{"formula": "α-cristobalite SiO2(101) with 4.9 single silanols per nm²", "case": "band of the O-H stretch of hydrogen-bonded OH bonded to Si (one mode per cell) at the reacting site after the step O-MoOCl3* + H2O → O-MoOCl2(OH)* + HCl (earlier: MoOCl4 binds at O-H and loses Cl as HCl), 1.6 nm² cell", "xc": "r²SCAN+rVV10", "remark": "the product may have lower forms", "mean bond length ⟨r⟩ of the stretching bonds [Å]": 0.975, "longitudinal interatomic force constant (Cartesian IFC) of the bond [eV/Å²]": 42.3, "H···Cl hydrogen bond distance [Å]": 2.12}